{"formula": "wurtzite GaN with Mg on 8.33% of the cation sites and Sn on 8.33% of the cation sites", "case": "stress-free, one quasi-random Ga40Mg4Sn4N48 cell", "xc": "HSE06", "remark": "not checked against measurements", "√(C_33^D/ρ) [km/s]": 7.80}
{"formula": "zinc-blende-type Al0.75Sc0.25N alloyed with Y at a cation fraction of 2.08%", "case": "stress-free, Al35Sc12YN48 SQS supercell, one configuration", "xc": "r²SCAN+rVV10", "remark": "not checked against measurements", "ΔE relative to wurtzite [meV per formula unit]": 108.0}
{"formula": "Re3As7", "sg": "Im-3m", "case": "r2SCAN structure", "xc": "PBEsol", "average Fermi velocity [×10⁵ m/s]": 2.00}
{"formula": "amorphous Al2O3 with 7.2 OH/nm²", "case": "tricarbonyl(cycloheptatriene)molybdenum adsorbed on a full inhibitor layer of aniline (bound by aniline + OH* → C6H6N* + H2O; 4.5 per nm²), 1.11 nm² supercell, gas pressure 10 Pa", "xc": "transition-state theory on rev-vdW-DF2//r²SCAN+rVV10", "remark": "not checked against measurements; one patch of a glass that a learned potential made; the slab has a lower form; with estimated vibrations", "log10(equilibrium coverage) of the molecularly adsorbed species at 250 °C, as a fraction of sites and with reactions neglected": -9.9}
{"formula": "gamma-InSe", "case": "O on the Se site (O_Se), substitutional site 3a, coordination number 3 with In ligands, mean bond length at the site 2.65 Å", "xc": "DD-RSH-CAM", "stable dopant charge state q (the only one) [e]": 0.00}
{"formula": "non-crystalline In–Ga–Zn oxide with [In]:[Ga]:[Zn] = 5:1:3", "case": "In atom (neighbours O at 2.07, 2.10, 2.15, 2.15 and 2.23 Å; nearest metal Zn at 2.94 Å; 2.32 Å from the defect) at an O vacancy (charge +2; the missing O was bonded to 3 In and 1 Ga; nearest metals In at 2.3 Å, In at 2.3 Å, Ga at 2.5 Å, In at 2.6 Å and In at 3.4 Å)", "xc": "HSE06 on r²SCAN geometries", "remark": "such values missed their lab check, which had only other elements; a learned potential made the glass", "QCC C_Q for In-115 [MHz]": 340, "quadrupolar asymmetry parameter η_Q": 0.85}
{"formula": "amorphous oxide of In and Zn in the atomic ratio 1:1", "case": "O atom (neighbours In at 1.97 Å (which has 5 O), In at 2.08 Å (6 O), In at 2.12 Å (6 O); 3.8 Å from the defect) at an O vacancy (charge +2; the missing O was bonded to 3 In and 1 Zn; nearest metals In at 2.1 Å, Zn at 2.5 Å, In at 2.6 Å, In at 2.6 Å and In at 3.5 Å)", "xc": "r²SCAN with half a core hole", "remark": "such values missed their lab check; a learned potential made the glass; includes a lasting rearrangement of the glass", "O K-edge absorption onset shift relative to the same atom without the defect [eV]": -0.28, "change in oxygen K-edge X-ray absorption centroid energy from that of the same atom without the defect [eV]": 0.44}
{"formula": "Si28B6P4O75 glass (a borophosphosilicate with Si, B and P in the atomic proportions 14:3:2)", "case": "reaction P=O + NH3 → P(NH2)-OH of one molecule with one P=O bond, at one 1.45 Å bond picked for a low transition state, with the attacked P bonded to O at 1.45, O at 1.56, O at 1.57 and O at 1.58 Å, and the double bond's O to P at 1.45 Å, the 1st of 2 such, in the product", "xc": "r²SCAN+rVV10", "remark": "the glass is a bond-switching model", "attacked-P Bader charge [e]": 3.73, "Bader charge of the double-bond O [e]": -1.42, "q_Bader(N of the molecule) [e]": -1.53, "Bader charge of the transferred hydrogen [e]": 0.67}
{"formula": "α-quartz SiO2", "sg": "P3_221", "case": "Mg–Sn complex (Mg_Si–Sn_Si), spin state with total moment 2 μB for defect charge +2 and 1 μB for defect charge +1, metastable form of the defect at charge +1", "xc": "DD-r²SCAN", "remark": "it has rearranged away from the named sites; the same atoms are lower as another defect; such barriers missed their lab check, and real ones can be far lower", "Marcus barrier for hole capture in charge state +1 [eV]": 0.03}
{"formula": "an O vacancy holding one H in amorphous In-Ga-Zn oxide (In:Ga:Zn = 1:2:1)", "case": "mean over sites", "xc": "r2SCAN", "remark": "a learned potential made the glass; not checked against measurements", "energy change per H on filling the vacancy from H2 gas (negative if energy is released), charge state 0 when empty and +1 when filled, E_F = E_C [eV]": -0.53, "energy change per H on filling the vacancy from H2 gas (negative if energy is released), charge state +2 when empty and +1 when filled, E_F = E_C [eV]": -0.52}
{"formula": "beta-Ga2O3", "sg": "C2/m", "case": "C interstitial defect (C_i), spin state with total moment 1 μB for defect charge +3 and 0 μB for defect charge +2, metastable form of the defect at charge +3", "xc": "HSE06", "remark": "one charge is never the lowest (negative U); other motions may carry the capture; the carrier changes its orbital on the way; one vibration describes it poorly; such barriers missed their lab check, and real ones can be far lower", "activation barrier for capture of an electron at charge +3, Marcus model [eV]": 0.22}
{"formula": "gaseous IrHCl3⁺", "case": "singlet, cation of: trichlorohydridoiridium", "xc": "B2GP-PLYP-D3(BJ)//ωB97X-D3(BJ)", "E(triplet) − E(singlet) [eV]": 0.73}